Relaxed structures from a DFT study of an ordered monolayer of the phosphonic acid C11H23O3P (R-PO(OH)2 → RPO3H* + ½ H2, R = undec-10-enyl) on bare Ir(111)

They can include metastable forms, forms that only their symmetry keeps from distorting, and reference structures, such as a clean host or a free molecule. Many lattices were held, and may come from another functional. Learned potentials proposed many of the starting structures, and made any amorphous part.

A slab (11 C, 22 H, 12 Ir, 3 O and 1 P atoms), relaxed in rev-vdW-DF2 with the first 6 atoms held:
49
Lattice="-4.0664 -2.3477 0 0 -4.6954 0 0 0 42" pbc="T T F"
Ir -2.711 -3.13 1
Ir 0 -3.13 1
Ir -1.355 -0.783 1
Ir -1.355 -3.913 3.213
Ir -2.711 -1.565 3.213
Ir 0 -1.565 3.213
Ir -2.701 -4.694 5.439
Ir -4.06 -2.35 5.421
Ir -1.363 -2.344 5.446
Ir -0.002 -3.133 7.579
Ir -1.357 -0.793 7.648
Ir -2.698 -3.142 7.654
O -1.295 -5.427 9.806
O -2.778 -3.245 9.805
H -2.912 -5.476 10.238
O -3.876 -5.746 10.416
P -4.03 -2.644 10.438
H -0.2 -1.857 12.176
C -0.077 -0.762 12.175
H -1.02 -5.023 12.557
H -2.021 -3.041 12.604
H -2.9 -6.282 13.092
C -2.967 -2.69 13.056
H -3.17 -4.354 14.417
C -3.118 -3.248 14.471
H -0.028 -0.578 14.883
H -1.03 -3.173 15.049
C -2.013 -2.848 15.444
H -1.962 -1.744 15.512
H -2.281 -4.542 16.759
C -2.23 -3.437 16.836
H -3.222 -3.12 17.212
H -0.167 -3.38 17.498
C -1.163 -3.055 17.859
H -1.109 -1.952 17.938
H -1.458 -4.754 19.168
C -1.427 -3.649 19.241
H -2.436 -3.344 19.581
H -3.454 -5.901 19.968
C -0.399 -3.238 20.292
H -0.365 -2.134 20.36
H -0.692 -4.922 21.615
C -0.693 -3.815 21.684
H -1.708 -3.522 22.007
H -2.713 -6.028 22.503
C -3.751 -5.73 22.703
C -4.016 -5 23.791
H -0.969 -2.334 24.03
H -3.228 -4.696 24.484

A slab (11 C, 22 H, 12 Ir, 3 O and 1 P atoms), relaxed in rev-vdW-DF2 with the first 6 atoms held:
49
Lattice="-4.0664 -2.3477 0 0 -4.6954 0 0 0 42" pbc="T T F"
Ir -2.711 -3.13 1
Ir 0 -3.13 1
Ir -1.355 -0.783 1
Ir -1.355 -3.913 3.213
Ir -2.711 -1.565 3.213
Ir 0 -1.565 3.213
Ir -2.709 -4.697 5.417
Ir -4.064 -2.356 5.449
Ir -1.356 -2.348 5.436
Ir -2.708 -3.119 7.647
Ir 0 -3.142 7.6
Ir -1.345 -0.785 7.623
O -1.453 -5.497 9.8
O -2.627 -3.182 9.884
O -4.009 -5.305 10.011
H -0.689 -2.263 10.046
P -2.581 -4.626 10.358
C -2.481 -4.774 12.155
H -0.328 -4.651 12.228
H -2.605 -5.857 12.335
H -3.364 -4.278 12.596
C -1.191 -4.288 12.813
H -1.145 -3.185 12.775
C -1.108 -4.779 14.26
H -1.164 -1.19 14.261
H -3.024 -2.333 14.479
H -2.004 -4.438 14.814
C -3.928 -6.702 15.028
H -3.877 -5.598 15.069
H -3.95 -3.682 16.393
C -3.898 -2.577 16.445
H -1.756 -2.491 16.729
H -0.744 -4.609 16.986
H -2.623 -5.769 17.327
C -2.673 -2.177 17.262
H -2.705 -3.875 18.604
C -2.682 -2.77 18.67
H -0.553 -2.642 19.054
H -3.622 -2.482 19.179
C -1.502 -2.341 19.536
H -1.478 -1.236 19.595
H -1.538 -4.024 20.891
C -1.571 -2.918 20.958
H -2.541 -2.659 21.417
H -3.507 -5.072 21.517
C -0.454 -2.449 21.837
C -0.606 -1.717 22.945
H -1.599 -1.422 23.3
H -3.819 -3.737 23.542

A slab (11 C, 22 H, 12 Ir, 3 O and 1 P atoms), relaxed in rev-vdW-DF2 with the first 6 atoms held:
49
Lattice="-4.0664 -2.3477 0 0 -4.6954 0 0 0 42" pbc="T T F"
Ir -2.711 -3.13 1
Ir 0 -3.13 1
Ir -1.355 -0.783 1
Ir -1.355 -3.913 3.213
Ir -2.711 -1.565 3.213
Ir 0 -1.565 3.213
Ir -2.701 -4.697 5.438
Ir -4.06 -2.361 5.447
Ir -1.352 -2.349 5.419
Ir -4.066 -5.484 7.581
Ir -1.356 -5.468 7.651
Ir -2.718 -3.134 7.65
O -1.469 -5.493 9.794
O -2.627 -3.115 9.829
H -3.467 -4.508 10.213
O -0.12 -2.863 10.368
P -1.569 -2.181 10.431
H -2.895 -6.084 12.198
C -1.958 -1.968 12.18
H -2.863 -3.906 12.499
H -1.165 -1.331 12.612
H -1.171 -3.817 13.004
C -2.122 -3.253 12.992
C -2.575 -2.947 14.42
H -3.508 -2.351 14.375
H -3.552 -4.839 14.791
H -1.827 -2.295 14.911
C -2.82 -4.177 15.29
H -1.885 -4.765 15.371
H -0.188 -0.876 16.595
C -3.324 -3.817 16.687
H -0.257 -3.341 17.107
H -2.591 -3.148 17.178
C -3.585 -5.019 17.59
H -2.655 -5.612 17.684
H -0.956 -1.705 18.889
C -0.014 -2.281 18.981
H -3.352 -3.938 19.449
H -0.979 -4.159 19.46
C -0.24 -3.47 19.91
H -3.367 -6.394 20.001
H -1.671 -2.51 21.215
C -0.71 -3.053 21.312
H -4.057 -4.686 21.749
H -1.663 -4.946 21.933
C -0.894 -4.22 22.231
C -0.184 -4.446 23.339
H -3.474 -6.096 23.671
H -0.351 -0.635 23.958

A slab (22 C, 44 H, 28 Ir, 6 O and 2 P atoms), relaxed in rev-vdW-DF2 with the first 14 atoms held:
102
Lattice="-9.4882 -2.3477 0 0 -4.6954 0 0 0 42" pbc="T T F"
Ir -6.777 -5.478 1
Ir -4.066 -5.478 1
Ir -8.133 -3.13 1
Ir -5.422 -3.13 1
Ir -2.711 -3.13 1
Ir 0 -3.13 1
Ir -1.355 -0.783 1
Ir -8.133 -6.261 3.213
Ir -6.777 -3.913 3.213
Ir -4.066 -3.913 3.213
Ir -1.355 -3.913 3.213
Ir -5.422 -1.565 3.213
Ir -2.711 -1.565 3.213
Ir 0 -1.565 3.213
Ir -9.475 -7.035 5.438
Ir -8.131 -4.695 5.429
Ir -2.719 -4.698 5.406
Ir -6.772 -2.348 5.447
Ir -4.073 -2.349 5.431
Ir -1.352 -2.35 5.407
Ir -5.414 -4.691 5.468
Ir -6.767 -5.469 7.604
Ir -8.145 -3.12 7.622
Ir -2.694 -3.136 7.588
Ir -0.044 -3.134 7.637
Ir -1.375 -0.78 7.568
Ir -4.045 -5.479 7.667
Ir -5.418 -3.128 7.679
O -8.143 -3.186 9.763
O -0.143 -2.976 9.787
O -3.866 -5.626 9.908
O -5.425 -2.999 9.872
H -7.34 -6.477 10.121
O -7.108 -5.487 10.157
P -8.425 -4.58 10.347
H -3.199 -4.231 10.267
O -2.928 -3.254 10.374
P -4.212 -2.311 10.497
H -0.359 -0.164 11.708
C -8.653 -4.292 12.099
H -1.297 -1.589 12.15
H -5.602 -5.032 12.31
C -4.399 -2.136 12.299
C -0.37 -1.038 12.386
H -7.72 -3.819 12.453
H -8.743 -5.26 12.621
H -6.518 -1.808 12.613
H -3.436 -1.702 12.628
H -4.421 -3.164 12.708
C -5.562 -5.998 12.844
H -1.504 -3.462 13.57
C -0.355 -0.585 13.844
H -2.464 -4.855 14.066
H -8.878 -2.426 14.05
C -1.495 -4.347 14.235
C -5.449 -5.762 14.356
H -6.632 -3.954 14.358
H -0.364 -1.471 14.508
H -4.483 -5.268 14.574
H -7.552 -5.409 14.745
C -6.582 -4.905 14.924
H -5.413 -2.039 14.886
H -2.553 -2.091 15.517
C -1.392 -3.911 15.695
H -0.419 -3.405 15.852
H -3.49 -3.501 16.011
C -2.518 -2.992 16.158
H -1.363 -4.809 16.343
H -7.639 -2.77 16.298
C -6.455 -4.578 16.412
H -5.487 -4.072 16.596
H -8.558 -4.203 16.758
C -7.591 -3.687 16.918
H -6.422 -5.513 17.004
H -3.554 -5.465 17.466
C -2.374 -2.576 17.621
H -1.403 -2.06 17.755
H -4.47 -2.184 17.987
C -3.499 -1.668 18.111
H -8.693 -6.208 18.255
H -2.319 -3.478 18.261
C -7.469 -3.296 18.39
H -6.52 -2.75 18.555
H -0.097 -0.618 18.711
C -8.631 -2.429 18.874
H -7.402 -4.209 19.011
H -4.596 -4.131 19.381
C -3.33 -1.235 19.573
H -2.349 -0.728 19.678
C -4.405 -4.994 20.034
H -3.293 -2.122 20.232
H -0.319 -2.588 20.269
C -8.518 -6.734 20.355
H -7.564 -6.19 20.497
C -0.176 -3.534 20.811
H -8.46 -2.948 20.979
C -5.125 -5.126 21.151
H -5.884 -4.392 21.433
C -1.029 -3.853 21.788
H -4.973 -1.273 21.833
H -1.857 -3.198 22.068
H -0.926 -4.787 22.349

A slab (22 C, 44 H, 28 Ir, 6 O and 2 P atoms), relaxed in rev-vdW-DF2 with the first 14 atoms held:
102
Lattice="-9.4882 -2.3477 0 0 -4.6954 0 0 0 42" pbc="T T F"
Ir -6.777 -5.478 1
Ir -4.066 -5.478 1
Ir -8.133 -3.13 1
Ir -5.422 -3.13 1
Ir -2.711 -3.13 1
Ir 0 -3.13 1
Ir -1.355 -0.783 1
Ir -8.133 -6.261 3.213
Ir -6.777 -3.913 3.213
Ir -4.066 -3.913 3.213
Ir -1.355 -3.913 3.213
Ir -5.422 -1.565 3.213
Ir -2.711 -1.565 3.213
Ir 0 -1.565 3.213
Ir -8.125 -4.699 5.406
Ir -5.416 -4.696 5.439
Ir -1.363 -2.353 5.427
Ir -6.772 -2.344 5.411
Ir -0.014 -0.008 5.407
Ir -2.709 -4.697 5.49
Ir -4.056 -2.341 5.455
Ir -9.465 -5.487 7.572
Ir -6.815 -5.486 7.637
Ir -8.14 -3.138 7.573
Ir -5.451 -3.131 7.592
Ir -4.08 -5.463 7.668
Ir -2.704 -3.127 7.664
Ir -1.319 -0.786 7.662
O -6.847 -5.562 9.748
O -4.237 -5.325 9.833
O -1.126 -0.961 9.843
O -2.733 -3.012 9.853
H -4.361 -3.103 10.19
O -5.345 -2.864 10.279
P -5.52 -5.959 10.39
H -0.588 -4.216 10.387
P -1.576 -2.262 10.536
O -0.363 -3.275 10.699
H -7.876 -5.809 12.101
C -5.724 -5.595 12.144
H -2.7 -0.9 12.087
H -5.725 -4.495 12.233
C -2.023 -1.762 12.211
H -3.572 -3.228 12.589
H -7.025 -2.59 12.564
C -7.028 -6.186 12.697
H -1.092 -1.38 12.673
H -4.849 -1.282 12.694
C -2.666 -2.838 13.091
H -1.982 -3.697 13.2
H -9.383 -6.081 14.12
C -7.235 -5.852 14.173
H -7.24 -4.75 14.301
H -3.537 -1.308 14.343
C -3.043 -2.289 14.472
H -4.867 -3.434 14.639
H -8.516 -2.839 14.633
C -8.532 -6.431 14.737
H -6.379 -6.222 14.769
H -2.124 -2.084 15.056
C -3.981 -3.2 15.264
H -3.489 -4.17 15.464
H -1.401 -4.168 16.133
C -8.775 -6.059 16.199
H -8.858 -4.958 16.283
H -4.866 -1.578 16.383
H -6.369 -3.583 16.616
C -4.451 -2.584 16.584
H -7.892 -6.34 16.804
C -0.534 -4.364 16.793
H -0.404 -0.769 16.797
C -5.509 -3.424 17.299
H -3.582 -2.423 17.253
H -5.103 -4.433 17.506
H -2.927 -4.539 18.139
C -0.863 -3.887 18.208
H -1.066 -2.8 18.182
H -6.374 -1.784 18.409
H -7.992 -3.668 18.577
C -6.006 -2.808 18.606
C -2.059 -4.616 18.821
H -9.466 -6.36 18.861
H -1.831 -1 18.894
C -7.12 -3.626 19.26
H -5.16 -2.695 19.311
H -6.787 -4.673 19.384
H -2.716 -3.022 20.131
H -4.548 -4.817 20.189
C -2.457 -4.096 20.211
H -7.836 -2.02 20.529
C -7.565 -3.089 20.628
H -0.161 -1.474 20.566
C -3.622 -4.85 20.779
H -1.595 -4.163 20.899
C -8.736 -3.848 21.177
H -6.719 -3.135 21.339
C -3.603 -5.57 21.905
C -8.738 -4.563 22.305
H -4.483 -1.42 22.252
H -2.701 -0.946 22.521
H -0.135 -2.764 22.636
H -7.85 -4.628 22.941

A slab (22 C, 44 H, 28 Ir, 6 O and 2 P atoms), relaxed in rev-vdW-DF2 with the first 14 atoms held:
102
Lattice="-9.4882 -2.3477 0 0 -4.6954 0 0 0 42" pbc="T T F"
Ir -6.777 -5.478 1
Ir -4.066 -5.478 1
Ir -8.133 -3.13 1
Ir -5.422 -3.13 1
Ir -2.711 -3.13 1
Ir 0 -3.13 1
Ir -1.355 -0.783 1
Ir -8.133 -6.261 3.213
Ir -6.777 -3.913 3.213
Ir -4.066 -3.913 3.213
Ir -1.355 -3.913 3.213
Ir -5.422 -1.565 3.213
Ir -2.711 -1.565 3.213
Ir 0 -1.565 3.213
Ir -8.142 -4.698 5.429
Ir -5.418 -4.702 5.409
Ir -2.703 -4.698 5.427
Ir -6.791 -2.35 5.404
Ir -4.057 -2.345 5.409
Ir 0.001 -4.693 5.486
Ir -1.347 -2.34 5.469
Ir -6.747 -5.482 7.595
Ir -4.111 -5.485 7.628
Ir -5.433 -3.135 7.56
Ir -2.729 -3.119 7.588
Ir -9.484 -5.47 7.671
Ir -8.103 -3.126 7.652
Ir -1.354 -0.773 7.666
O -9.452 -5.343 9.845
O -2.89 -3.203 9.79
O -4.048 -5.559 9.909
O -7.894 -3.263 9.889
O -1.493 -0.604 9.867
H -3.555 -2.462 10.009
O -6.921 -5.588 10.177
H -7.192 -1.878 10.154
P -2.818 -4.73 10.333
P -8.219 -4.666 10.424
H -4.314 -2.813 11.915
C -2.909 -4.479 12.111
C -8.293 -4.584 12.236
H -5.061 -4.35 12.345
H -0.044 -0.471 12.339
H -2.002 -3.92 12.396
H -7.328 -4.134 12.534
C -4.175 -3.718 12.536
H -8.277 -5.626 12.607
H -0.914 -1.974 12.622
H -2.86 -0.767 12.609
C -9.455 -3.798 12.845
H -5.349 -1.535 13.765
C -4.107 -3.293 14
H -3.161 -2.741 14.169
H -6.223 -2.97 14.31
C -9.294 -3.601 14.358
C -5.275 -2.414 14.437
H -1.049 -4.187 14.457
H -8.338 -3.077 14.551
H -4.049 -4.186 14.651
H -1.901 -0.987 14.848
H -9.202 -4.587 14.858
C -0.942 -0.452 14.996
H -6.338 -4.848 15.691
C -5.144 -1.95 15.886
H -4.178 -1.421 16.011
H -7.244 -6.265 16.227
C -6.279 -5.736 16.35
C -0.76 -4.85 16.485
H -1.986 -3.07 16.452
H -9.288 -6.67 16.639
H -5.085 -2.833 16.551
H -2.857 -4.534 16.915
C -1.897 -3.998 17.052
H -0.68 -1.101 17.055
H -7.311 -3.488 17.628
C -6.124 -5.29 17.803
H -5.155 -4.766 17.92
H -8.221 -4.898 18.17
C -7.251 -4.378 18.284
H -2.985 -1.859 18.436
H -6.061 -6.178 18.46
C -1.738 -3.627 18.526
H -0.791 -3.071 18.672
H -3.849 -3.327 18.901
C -2.898 -2.78 19.047
H -1.644 -4.547 19.134
H -8.342 -2.127 19.53
C -7.078 -3.927 19.741
H -6.096 -3.422 19.838
C -8.15 -2.983 20.192
H -7.042 -4.806 20.409
H -4.057 -5.3 20.475
C -2.76 -2.397 20.527
H -1.808 -1.846 20.655
C -3.906 -1.555 21.005
H -2.685 -3.309 21.146
C -8.867 -3.101 21.313
H -0.137 -4.711 21.588
H -8.715 -3.936 22.004
C -4.749 -1.89 21.985
H -5.579 -5.939 22.277
H -4.638 -2.831 22.534

A slab (11 C, 22 H, 16 Ir, 3 O and 1 P atoms), relaxed in rev-vdW-DF2 with the first 8 atoms held:
53
Lattice="-5.4218 0 0 0 -4.6954 0 0 0 42" pbc="T T F"
Ir -2.711 -3.13 1
Ir 0 -3.13 1
Ir -4.066 -0.783 1
Ir -1.355 -0.783 1
Ir -4.066 -3.913 3.213
Ir -1.355 -3.913 3.213
Ir -2.711 -1.565 3.213
Ir 0 -1.565 3.213
Ir -5.415 -4.689 5.436
Ir -2.717 -4.695 5.417
Ir -1.35 -2.347 5.42
Ir -4.079 -2.337 5.456
Ir -2.695 -3.126 7.583
Ir -1.367 -0.787 7.588
Ir -0.012 -3.125 7.658
Ir -4.041 -0.78 7.657
O -0.091 -3.232 9.833
O -3.905 -0.585 9.792
H -0.665 -1.801 10.362
P -5.067 -4.564 10.484
O -0.905 -0.841 10.592
H -3.34 -2.477 11.618
H -2.473 -3.934 12.12
C -4.621 -4.157 12.177
C -3.354 -3.308 12.348
H -0.079 -3.626 12.584
H -4.539 -0.41 12.737
H -1.737 -1.297 13.343
C -3.28 -2.758 13.776
H -4.129 -2.066 13.938
H -1.148 -2.781 14.108
C -1.975 -2.045 14.124
H -3.439 -3.585 14.496
H -0.274 -0.123 15.137
C -2.007 -1.373 15.498
H -2.765 -0.568 15.497
C -0.654 -0.803 15.926
H -5.341 -1.629 15.995
H -2.349 -2.102 16.259
H -4.312 -3.59 16.964
H -1.389 -3.892 17.18
C -0.698 -0.057 17.26
C -4.746 -4.27 17.723
H -4.058 -0.44 17.789
H -1.132 -0.722 18.033
H -5.413 -2.657 19.037
C -4.777 -3.561 19.083
H -2.637 -3.972 19.438
C -3.409 -3.208 19.591
H -5.268 -4.239 19.812
C -3.077 -2.073 20.212
H -3.813 -1.288 20.404
H -2.063 -1.898 20.581

A slab (11 C, 22 H, 16 Ir, 3 O and 1 P atoms), relaxed in rev-vdW-DF2 with the first 8 atoms held:
53
Lattice="-5.4218 0 0 0 -4.6954 0 0 0 42" pbc="T T F"
Ir -2.711 -3.13 1
Ir 0 -3.13 1
Ir -4.066 -0.783 1
Ir -1.355 -0.783 1
Ir -4.066 -3.913 3.213
Ir -1.355 -3.913 3.213
Ir -2.711 -1.565 3.213
Ir 0 -1.565 3.213
Ir -2.705 -4.694 5.415
Ir -0.007 -4.69 5.437
Ir -4.072 -2.348 5.421
Ir -1.343 -2.338 5.461
Ir -2.731 -3.124 7.585
Ir -4.062 -0.787 7.584
Ir -5.408 -3.126 7.67
Ir -1.383 -0.776 7.65
O -5.307 -3.262 9.848
O -1.596 -0.539 9.757
P -0.502 -4.504 10.547
H -4.942 -1.773 10.522
O -4.791 -0.859 10.934
H -1.846 -3.023 11.742
C -1.219 -3.873 12.072
H -2.755 -0.691 12.157
H -0.402 -3.451 12.688
C -2.067 -0.185 12.855
H -1.419 -0.961 13.302
H -3.467 -3.364 13.482
C -2.887 -4.188 13.944
H -4.517 -0.909 13.924
H -2.211 -3.706 14.679
C -3.849 -0.433 14.67
H -3.279 -1.259 15.138
H -5.253 -3.592 15.265
C -4.688 -4.422 15.734
H -0.921 -1.122 15.719
H -4.015 -3.946 16.474
C -0.239 -0.656 16.459
H -5.098 -1.494 16.914
H -1.632 -3.814 17.079
C -1.069 -4.652 17.535
H -2.705 -1.37 17.494
C -2.043 -0.896 18.245
H -0.394 -4.193 18.283
H -1.483 -1.722 18.722
H -3.431 -4.042 18.823
H -4.544 -1.674 19.224
C -2.904 -0.196 19.305
C -3.907 -1.119 19.928
H -2.261 -4.45 20.088
C -4.066 -1.328 21.237
H -4.811 -2.03 21.618
H -3.454 -0.802 21.975

A slab (11 C, 22 H, 16 Ir, 3 O and 1 P atoms), relaxed in rev-vdW-DF2 with the first 8 atoms held:
53
Lattice="-5.4218 0 0 0 -4.6954 0 0 0 42" pbc="T T F"
Ir -2.711 -3.13 1
Ir 0 -3.13 1
Ir -4.066 -0.783 1
Ir -1.355 -0.783 1
Ir -4.066 -3.913 3.213
Ir -1.355 -3.913 3.213
Ir -2.711 -1.565 3.213
Ir 0 -1.565 3.213
Ir -2.714 -4.693 5.417
Ir -4.072 -2.343 5.436
Ir -1.349 -2.346 5.415
Ir -5.408 -4.685 5.46
Ir -2.698 -3.134 7.585
Ir -1.37 -0.777 7.581
Ir -0.028 -3.125 7.663
Ir -4.053 -0.778 7.651
O -0.183 -2.892 9.815
O -3.939 -0.893 9.806
H -3.443 -4.159 10.329
P -4.418 -2.201 10.491
O -3.194 -3.212 10.61
H -0.113 -0.861 12.093
C -4.803 -1.686 12.179
H -2.927 -0.594 12.21
H -5.299 -2.519 12.708
C -3.517 -1.23 12.894
H -2.887 -2.114 13.099
H -4.401 -4.273 13.983
H -1.892 -4.051 13.963
C -3.739 -0.441 14.184
C -2.407 -4.641 14.749
H -4.265 -1.063 14.935
H -1.75 -0.815 14.947
H -0.672 -2.706 15.708
H -3.177 -2.926 15.828
C -2.516 -3.794 16.015
C -1.154 -3.305 16.507
H -0.49 -4.177 16.667
H -3.007 -4.381 16.817
H -4.805 -1.363 17.523
H -1.879 -1.605 17.642
C -1.221 -2.483 17.793
C -5.27 -2.021 18.282
H -4.602 -2.898 18.375
H -1.705 -3.091 18.583
C -5.318 -1.293 19.63
H -0.534 -0.392 19.565
H -3.175 -1.685 19.995
C -3.956 -0.929 20.147
H -0.394 -1.963 20.363
C -3.64 -4.49 20.777
H -4.384 -3.713 20.968
H -2.63 -4.306 21.152

A slab (11 C, 22 H, 16 Ir, 3 O and 1 P atoms), relaxed in rev-vdW-DF2 with the first 8 atoms held:
53
Lattice="2.7109 4.6954 0 -2.7109 4.6954 0 0 0 42" pbc="T T F"
Ir 0 1.565 1
Ir -1.355 3.913 1
Ir 1.355 3.913 1
Ir 0 6.261 1
Ir 0 3.13 3.213
Ir -1.355 5.478 3.213
Ir 1.356 5.478 3.213
Ir 0 7.826 3.213
Ir -1.354 2.359 5.428
Ir 1.354 2.357 5.426
Ir 0.001 4.69 5.435
Ir 0 9.383 5.449
Ir 0 1.556 7.594
Ir 0.002 6.263 7.586
Ir -1.357 3.903 7.676
Ir 1.359 3.898 7.669
O 1.296 3.818 9.778
O -1.292 3.895 9.798
H 0.089 6.443 10.207
P 0.02 4.242 10.528
O 0.075 5.789 10.953
H -0.277 2.359 11.865
C 0.008 3.399 12.113
H -0.553 7.865 12.157
H -0.812 3.822 12.72
C 1.348 3.414 12.863
H 1.554 4.428 13.251
H -1.738 6.124 13.61
H 0.706 6.516 13.842
C 1.346 2.395 14.005
C 0.009 6.858 14.631
H 0.624 2.705 14.785
H 0.419 7.814 15.012
H -0.483 4.892 15.382
H 2.011 5.13 15.567
C -0.028 5.83 15.762
C 1.342 5.514 16.361
H -0.705 6.187 16.562
H -0.9 1.757 16.719
H 0.803 3.574 17.153
H -2.119 3.752 17.313
C 1.281 4.508 17.51
C -0.059 8.875 18.099
H 0.622 4.896 18.31
H -2.273 5.113 18.43
H -0.665 6.99 18.961
H -0.813 2.358 19.089
C -0.131 7.906 19.288
C -1.49 2.832 19.812
H 1.972 3.659 20.095
C -1.056 3.046 21.056
H -0.053 2.751 21.372
H -1.693 3.522 21.808
